Computed values

* low-density non-crystalline InGaZnO4 (mass density 4.75 g/cm³), In atom (with a share of the trapped electrons; neighbours O at 2.17, 2.20 and 2.20 Å; nearest metal Zn at 2.54 Å; 2.87 Å from the defect) at an O vacancy (charge 0; the missing O was bonded to 2 In, 1 Ga and 1 Zn; nearest metals Ga at 2.0 Å, Zn at 2.5 Å, In at 2.6 Å, In at 2.9 Å and Zn at 3.3 Å): LAK on r2SCAN geometries (remark: such values missed their lab check, which had only other elements; a learned potential made the glass) ¹¹⁵In C_Q -300 MHz, asymmetry parameter η of the electric field gradient tensor 0.73
* amorphous In-Ga-Zn oxide (In:Ga:Zn = 1:3:6), In atom (bonded to 5 O and 1 H; to 6 O without the defect; 2.05 Å from the defect) at an O vacancy holding one H (charge +1; as H on metal; the missing O was bonded to 2 In, 1 Ga and 1 Zn; nearest metals In at 1.8 Å, Zn at 2.2 Å, Ga at 2.2 Å, In at 2.5 Å and Zn at 3.4 Å): LAK on r2SCAN geometries (remark: such values missed their lab check, which had only other elements; a learned potential made the glass; includes a lasting rearrangement of the glass) ¹¹⁵In C_Q -196 MHz
* amorphous oxide with a metal composition of In:Ga:Zn = 4:1:1, In atom (bonded to 6 O; 3.75 Å from the defect) at an O vacancy (charge +2; the missing O was bonded to 3 In and 1 Ga; nearest metals In at 2.2 Å, In at 2.4 Å, Ga at 2.6 Å, In at 2.8 Å and In at 3.8 Å): HSE06 on r2SCAN geometries (remark: such values missed their lab check, which had only other elements; a learned potential made the glass) ¹¹⁵In C_Q 278 MHz
* amorphous oxide with a metal composition of In:Ga:Zn = 4:2:3, In atom (bonded to 5 O; 3.20 Å from the defect) at an O vacancy holding one H (charge -1; as H on metal; the missing O was bonded to 1 In, 1 Ga and 2 Zn; nearest metals Zn at 1.6 Å, In at 2.0 Å, In at 2.2 Å, Zn at 2.3 Å and Ga at 3.0 Å): LAK on r2SCAN geometries (remark: such values missed their lab check, which had only other elements; a learned potential made the glass; it may ionize in a larger cell; metals trap two of the electrons, and in HSE06 such forms are almost never as stable as charge +1) ¹¹⁵In C_Q 153 MHz
* amorphous indium-gallium oxide (1:1 In:Ga), In atom (bonded to 6 O; 2.68 Å from the defect) at interstitial H (charge -1; as H on metal; nearest metals Ga at 1.8 Å, In at 2.0 Å, In at 2.7 Å, In at 3.1 Å and In at 3.4 Å): LAK on r2SCAN geometries (remark: such values missed their lab check, which had only other elements; a learned potential made the glass; usually not the lowest form at this charge; includes a lasting rearrangement of the glass) ¹¹⁵In C_Q -172 MHz
* amorphous oxide with a metal composition of In:Ga:Zn = 3:1:1, In atom (with a share of the trapped electrons; neighbours O at 2.04, 2.15, 2.19 and 2.53 Å; nearest metal Ga at 2.67 Å; 2.87 Å from the defect) at an O vacancy holding one H (charge -1; as H on metal; the missing O was bonded to 3 In and 1 Ga; nearest metals Ga at 1.7 Å, In at 2.4 Å, In at 2.6 Å, In at 2.9 Å and In at 3.4 Å): LAK on r2SCAN geometries (remark: such values missed their lab check, which had only other elements; a learned potential made the glass; it may ionize in a larger cell; metals trap two of the electrons, and in HSE06 such forms are almost never as stable as charge +1; includes a lasting rearrangement of the glass) ¹¹⁵In C_Q 269 MHz, asymmetry parameter η of the electric field gradient tensor 0.81
* amorphous indium-gallium oxide (3:1 In:Ga), In atom (bonded to 5 O; 3.53 Å from the defect) at an O vacancy (charge +2; the missing O was bonded to 3 In and 1 Ga; nearest metals In at 2.2 Å, Ga at 2.3 Å, In at 2.3 Å, In at 2.8 Å and Ga at 3.1 Å): LAK on r2SCAN geometries (remark: such values missed their lab check, which had only other elements; a learned potential made the glass) ¹¹⁵In C_Q -335 MHz
* glassy In2O3, In atom (bonded to 7 O; 3.60 Å from the defect) at an O vacancy holding one H (charge +1; as H on metal; the missing O was bonded to 3 In; nearest metals In at 1.9 Å, In at 2.0 Å, In at 2.9 Å, In at 3.6 Å and In at 3.7 Å): DFT-r2SCAN (remark: such values missed their lab check, which had only other elements; a learned potential made the glass) ¹¹⁵In C_Q 126 MHz, asymmetry parameter η of the electric field gradient tensor 0.47